otherwise clean InN(10-10), reaction Ga(C2H5)3(g) + NH2* → NH(Ga(C2H5)2)* + C2H6(g) (exchange with a surface group; the two bonds swap partners) at a surface In atom, a neighbouring N bears H, 1.61 nm² cell by transition-state theory on HSE06-D3(BJ)//r²SCAN+rVV10 (remark: not checked against measurements; a higher saddle may lie on the way; other bonds change too; the surface rearranged as it relaxed) -> decadic logarithm of the kinetic constant in 1/s for an intermediate crossing the barrier at 400 °C -8.0, decadic logarithm of the kinetic constant in 1/s for an intermediate crossing the barrier at 550 °C -4.1, decadic logarithm of the kinetic constant in 1/s for an intermediate crossing the barrier at 700 °C -1.4
a-InGaZnO (In:Ga:Zn = 1:1:2), O atom (neighbours Ga at 1.95 Å (which has 4 O), Zn at 2.05 Å (4 O), Ga at 2.14 Å (3 O), Ga at 2.19 Å (5 O); 2.92 Å from the defect) at an O vacancy (charge 0; the missing O was bonded to 2 Ga and 1 Zn; nearest metals Ga at 1.5 Å, Ga at 1.8 Å, Ga at 3.2 Å, Zn at 3.3 Å and Zn at 3.4 Å), 1 eV broadening, energy scale calibrated to ZnO's measured peak by r²SCAN with a full core hole (remark: not checked against measurements; a learned potential made the glass; includes a lasting rearrangement of the glass) -> O K-edge σ_abs at peak 1 of 4 1.59 Mb, O K-edge absorption cross section at the 2nd of 4 peaks 0.66 Mb, O K-edge NEXAFS cross section at the 3rd of 4 maxima 0.46 Mb, σ_peak (O K-edge, peak 4 of 4) 0.40 Mb
α-quartz SiO2(10-10) with 7.6 vicinal silanols per nm², etch step (*O)3Si(OH) + HF(g) + HF(g) → (*O)2SiF(OH) + *OH + HF(g) (HF breaking the Si-O back bond, with a second HF as the proton's relay), 1.31 nm² cell by rev-vdW-DF2//r²SCAN+rVV10 (remark: r2SCAN+rVV10 missed its lab check on barriers; a better way to the gas may need less) -> overall energy barrier (largest increase from any state to a subsequent one, including desorption) 2.56 eV
a-In-Ga-O (cation ratio In:Ga = 1:1), In atom (bonded to 4 O and 1 H; to 5 O without the defect; 2.01 Å from the defect) at an O vacancy holding two H (charge +2; as one H on metal and a hydroxyl; the missing O was bonded to 3 In and 1 Ga; nearest metals In at 2.0 Å, In at 2.2 Å, Ga at 2.4 Å, In at 2.8 Å and In at 3.8 Å) by LAK on r²SCAN geometries (remark: such values missed their lab check, which had only other elements; a learned potential made the glass) -> nuclear quadrupole interaction constant C_Q(¹¹⁵In) 174 MHz
amorphous In-Ga-Zn oxide (In:Ga:Zn = 1:4:1), Ga atom (with a share of the trapped electrons; neighbours O at 1.88, 1.95 and 1.97 Å; nearest metal In at 2.91 Å; 1.35 Å from the defect) at an O vacancy with one H 2.6 Å away (charge -1; as H on metal; the missing O was bonded to 1 In and 2 Ga; the metals nearest to the vacant site are Ga at 1.4 Å, In at 1.9 Å, Ga at 2.1 Å, Zn at 3.1 Å and Ga at 3.4 Å) by r²SCAN ΔSCF (remark: not checked against measurements; a learned potential made the glass; metals trap two of the electrons, and in HSE06 such forms are almost never as stable as charge +1; without the cell's charged background, about 0.2 eV higher per unit of positive charge) -> Ga 2p XPS binding energy shift vs. the mean over Ga atoms in the defect-free film -0.62 eV
gaseous Ta(CH2SiMe3)Cl4, name: tetrachloro(trimethylsilylmethyl)tantalum by ωB97M-V without VV10//ωB97X-D3(BJ) (remark: not checked against measurements) -> static electronic polarizability (αxx + αyy + αzz)/3 26.0 Å3
Cu2Al3 (space group P-3m1), free-standing 0.48 nm diameter [10-10] nanowire, 9 atoms per repeat, as Al5Cu4, 300 K, current along the wire by PBEsol on rescaled r²SCAN geometries (remark: not checked against measurements; partly reconstructed from the ideal cut) -> ballistic-limit conductance (chemical potential shift Δμ = -0.2 eV) 3.05 G₀, ballistic-limit conductance (chemical potential shift Δμ = -0.1 eV) 2.07 G₀, ballistic-limit conductance (chemical potential shift Δμ = +0.1 eV) 2.09 G₀, ballistic-limit conductance (chemical potential shift Δμ = +0.2 eV) 2.69 G₀
thermally activated (plasma-free) ALD of CoSi2 on CoSi2(110) exposing both Co and Si, half-cycles in the order CoCl2, SiH2Cl2, doses: 10 Pa for 2 s then 100 Pa for 10 s, with 5 s purges by a mean-field microkinetic model on rev-vdW-DF2 (worse than guessing on published processes) (remark: this model missed its lab check; growth may be false or begin too cold, as the functionals may put it too far downhill; growth from the precursor alone may be false; some by-products' volatility is assumed; saturation is unsure, as dense layers rebuild the surface; self-limited growth, off the film's composition; the amount may depend on the film's assumed reach; growth may be false, as a reactant would probably just condense) -> net growth per cycle of cobalt at a deposition temperature of 100 °C 12 atoms/nm², net growth per cycle of silicon at a deposition temperature of 100 °C 15 atoms/nm²
Si(100)-(2×1) slab with one OH at the same end of every dimer in a row and one H at the opposite end, O atom (in a molecule with no bond to the surface; bonded to C and Si; accepting 2 H bonds from O) of intact adsorbed SiMe3(OMe), coverage 0.85 per nm² by HSE06 ΔSCF on r²SCAN+rVV10 geometries (remark: not checked against measurements; the surface is metastable, as it has a lower form) -> core-level O 1s binding-energy shift (relative to O bonded to C and Si in gaseous SiMe3(OMe)) 0.12 eV
wet-chemical oxidation of the Si-H bond in a Si(GeH3)3-H cluster representing SiGe by aqueous ClO⁻, 3 further explicit waters, etchant at 1 mol/L, multistep oxidation by PBE0-D3(BJ)/SMD//B3LYP-D4 (remark: this method missed its lab check; the change with temperature is unreliable; only the oxidant's O transfer was searched, and its Cl transfer may be much faster) -> log10 k (Eyring, per bond, k in s⁻¹, 80 °C, 1 M etchant) -0.4
solid Mo(C5H4CMe3)2H2, molecular crystal, space group P-1, 2 formula units per primitive cell by r²SCAN-D4//rev-vdW-DF2 (remark: the same calculation in rev-vdW-DF2 missed its lab check on differences between like compounds; melting and decomposition are ignored; this method overstates metal-organics' vapor pressures, on average over tenfold) -> vapour pressure at 25 °C expressed as log₁₀(p/Pa) -0.8, vapour pressure at 75 °C expressed as log₁₀(p/Pa) 1.8, vapour pressure at 125 °C expressed as log₁₀(p/Pa) 3.7, vapour pressure at 175 °C expressed as log₁₀(p/Pa) 5.2, temperature at which the vapour pressure of the solid reaches 1 Torr 356 K
GaN(0001), with OH on three in four of the top Ga atoms and H2O on the rest, Cl atom (in Cl5Si2; bonded to Si; one of 5 alike) of the adsorbed product of the step O-H* + Si2Cl6 → O-Si(SiCl3)Cl2* + HCl (SiCl3 = trichlorosilyl), coverage 0.95 per nm² by r²SCAN ΔSCF on r²SCAN+rVV10 geometries (remark: not checked against measurements; the slab has an unscreened polarization field; the surface is metastable, as it has a lower form; the product may have lower forms) -> Cl 2p3/2 XPS chemical shift referenced to the Cl atom bonded to Si in the free Si2Cl6 molecule -1.75 eV, Cl 2p3/2 binding-energy shift excluding final-state relaxation, relative to Cl bound to Si in gaseous Si2Cl6 -0.82 eV, final-state relaxation contribution to the Cl 2p3/2 chemical shift from chlorine bonded to silicon in the free Si2Cl6 molecule -0.93 eV
decomposition of surface-bound MoI4 to surface-bound MoI3 and I on Mo(110) with 7.1 coadsorbed CH3 per nm², 1.12 nm² cell by harmonic transition-state theory on r²SCAN+rVV10//rev-vdW-DF2 (remark: the same calculation in rev-vdW-DF2 missed its lab check on clean surfaces' barriers; the layer rearranges into a higher form than its reference, and a lower one may exist; an adsorbed state may be short-lived; may be too fast, as any rise to the separated fragments isn't counted) -> log10 of the rate constant of the forward reaction in s⁻¹ at 200 °C 7.9, log10 of the rate constant of the forward reaction in s⁻¹ at 300 °C 8.7, log10 of the rate constant of the forward reaction in s⁻¹ at 400 °C 9.3
initially bare Ir(100), after adsorbing 3.4 Cl per nm², 1.18 nm² cell by r²SCAN+rVV10 (remark: from a provisional projection) -> mean ICOHP of the intact Ir–Ir back bonds before modification, for surface Ir bonded to 1 Cl of the added atoms -1.62 eV, mean ICOHP of the intact Ir–Ir back bonds after modification, for surface Ir bonded to 1 added Cl -1.49 eV
a-Al2O3/a-InGaZn4O7 stack, O vacancy with added N (charge -1; 5.3 Å into the amorphous Al2O3 from the interface; nearest its centre are N at 0.0 Å, Al at 1.8 Å and Al at 1.8 Å) in a stack by PBEsol on HSE06 geometries (remark: atoms' shifts narrowly missed their lab check; one small model of the interface) -> O 1s ΔBE due to the defect (initial state, single atom, r = 3.1 Å from the defect centre) -0.44 eV, O 1s ΔBE due to the defect (initial state, single atom, r = 3.2 Å from the defect centre) -0.31 eV, O 1s ΔBE due to the defect (initial state, single atom, r = 3.3 Å from the defect centre) -0.47 eV
W diffusion along the coincidence interface of Ru(0001) with Ti(0001), matched at 16:13 surface cells, rotated by 13.9°, Ti strained by 2.2% and 2.2% by RPBE (remark: the same calculation in r2SCAN missed its lab check; an idealized interface; metastable, as the host can rebuild around the defect) -> excess energy of the W_Ru–V_Ru defect complex over the most favorable W state there 1.88 eV, relative energy of the W interstitial or interstitialcy, referenced to the most stable W state there 0.35 eV
Ru(0001) slab with H adatoms in threefold fcc sites at full monolayer coverage, surface Ru atom (bonded to 2 H and 9 Ru; level with the adsorbate-free surface's top heavy atom; one of 3 alike) beside reacted Hf(NEtMe)4 (turned into C12H33HfN4 (with H from the slab, with no bond to the surface)), coverage 0.63 per nm² by r²SCAN ΔSCF on r²SCAN+rVV10 geometries (remark: its lab check passed, but had no case like this; other products may be lower) -> Ru 3d5/2 core-level binding energy relative to EF (calibrated against one experimental peak) 279.72 eV, XPS chemical shift of Ru 3d5/2 from the substrate component -0.27 eV, initial-state contribution to the substrate-referenced ruthenium 3d5/2 binding-energy shift -0.19 eV, core-hole screening contribution to the Ru 3d5/2 BE shift relative to the substrate signal -0.08 eV
ZB indium phosphide, interstitial Pt (Pt_i), neutral, 1e20 defects/cm³ by r²SCAN + T-matrix and Boltzmann transport (remark: this method missed its lab check; rough, as an atom is too loosely held to be harmonic) -> reduction in lattice thermal conductivity at room temperature 83 %, defect-induced thermal resistivity at room temperature 74 m K/kW
the reaction Hf(MeCp)(CH3)* → Hf(CH3)* + (MeCp)* on Si-terminated HfSi(210) (axes b < c < a) by harmonic transition-state theory on optB88-vdW//rev-vdW-DF2 (remark: the same calculation in rev-vdW-DF2 missed its lab check on barriers) -> log10 of the rate constant of the forward reaction in s⁻¹ at 200 °C -9.4, log10 of the rate constant of the forward reaction in s⁻¹ at 300 °C -5.5, log10 of the rate constant of the forward reaction in s⁻¹ at 400 °C -2.8, log10 of the reverse reaction rate per site in s⁻¹ at unit coverages and 300 °C 6.7
the gas-phase dissociative ionization e⁻ + W(vtms)(CO)4 → W(vtms)(CO)3⁺ + CO + 2 e⁻, vtms: vinyltrimethylsilane by r²SCAN-D4//ωB97X-D3(BJ) (remark: not checked against measurements) -> reaction threshold energy from thermochemistry at 0 K 8.90 eV
extra hydrogen atom in an interstitial position near the boundary between SiO2 (amorphous) and MoS2 (monolayer), 0.4 Å into the monolayer MoS2 from interface 1, bonded to 1 O at charge +1, bonded to 1 S at charge -1, Fermi level at the VBM of monolayer MoS2, against H2 molecules by r²SCAN+rVV10 (remark: one site in one model; its depth differs with its charge; not checked against measurements) -> formation energy of the +1 charge state 0.27 eV
the gas-phase ligand exchange Rh(acac)(cod) + AlI3 → Rh(cod)I + Al(acac)I2, acac: acetylacetonate, cod: 1,5-cyclooctadiene by ωB97M-V//ωB97X-D3(BJ) (remark: not checked against measurements) -> heat of reaction ΔH at 298 K -111.6 kJ mol⁻¹, ΔrG(100 °C, 1 bar) -118.0 kJ mol⁻¹, ΔrG(200 °C, 1 bar) -119.6 kJ mol⁻¹, ΔrG(300 °C, 1 bar) -121.2 kJ mol⁻¹, ΔrG(400 °C, 1 bar) -122.7 kJ mol⁻¹
HF-mediated Ge–O bond scission in the GeO2 model cluster Ge(OH)3-OGe(OH)3 in water, 6 further explicit waters, etchant at 1 mol/L, associative path by LC-ωPBE-D3(BJ)/SMD//B3LYP-D4 (remark: this method missed its lab check) -> free energy of the pre-reaction complex with respect to the isolated reactants at 25 °C 14.1 kJ mol⁻¹, free energy of the Ge–F bond-forming transition state TS1 relative to the isolated reactants at 25 °C 24.5 kJ mol⁻¹, free-energy difference at 25 °C (first intermediate, an adduct, minus separated reactants) 14.9 kJ mol⁻¹, relative Gibbs energy of TS2 (hydrogen transfer, 25 °C, separated reactants as zero) 17.3 kJ mol⁻¹, G_rel of intermediate 2 (adduct, 25 °C, reference: reactants at infinite separation) 17.6 kJ mol⁻¹, free energy of the third transition state (Ge-O bond breaking) with respect to the isolated reactants at 25 °C 24.2 kJ mol⁻¹
4H-SiC(0001) surface with 1 ML OH (one per outermost Si atom), ordered monolayer of the aminosilane C8H21NSi (O-H* + R-SiMe2(NMe2) → O-SiMe2R* + HNMe2, R = butyl), 3.05 molecules per nm², 1 per cell by optB88-vdW on rev-vdW-DF2 geometries (remark: not checked against measurements; on the hexagonally stacked one of this polytype's two terraces; the reference surface relaxed to a lower form) -> energy change per molecule on reaction of the gas with the uncoated surface (negative if energy is released) -0.64 eV